Simulation summary

* GaAlBN3 (P3m1, no. 156): optB88-vdW (remark: doubtful: it includes the strain energy of another functional's geometry) formation enthalpy -1.1 eV/atom
* MnCoNi6 (P4/mmm, no. 123): optB86b-vdW (remark: doubtful: it includes the strain energy of another functional's geometry) formation enthalpy 0.0 eV/atom
* Fe2Pt3Ni3 (Cmmm, no. 65): revTPSS (remark: doubtful: it includes the strain energy of another functional's geometry) formation enthalpy -0.2 eV/atom
* ScCu2InO4 (P-3m1, no. 164): PBE formation enthalpy -1.8 eV/atom